* Th<sub>3</sub>KAs<sub>4</sub> (space group R-3m, rhombohedral): r²SCAN density 7.21 g/cc, E<sub>coh</sub> 5.16 eV per atom, DOS at E<sub>F</sub> 0.284 per eV per atom
* inverse spinel magnesium orthotitanate (space group Imma, orthorhombic): r²SCAN density 3.56 g/cc, signed distance to the hull of all other phases (positive above) 26 meV atom⁻¹, E<sub>coh</sub> 5.92 eV per atom [experiment: Mg2TiO4 (Fd-3m): density = 3.52 g/cm³ (293 K)]
* Mg<sub>2</sub>Sc (space group Cmmm, orthorhombic): r²SCAN density 2.25 g/cc, signed distance to the hull of all other phases (positive above) 10 meV atom⁻¹, E<sub>coh</sub> 2.51 eV per atom, DOS at E<sub>F</sub> 0.77 per eV per atom
* Mg<sub>2</sub>AlO<sub>5</sub>B (space group Pbam, orthorhombic): r²SCAN density 3.44 g/cc, signed distance to the hull of all other phases (positive above) 2 meV atom⁻¹, E<sub>coh</sub> 6.07 eV per atom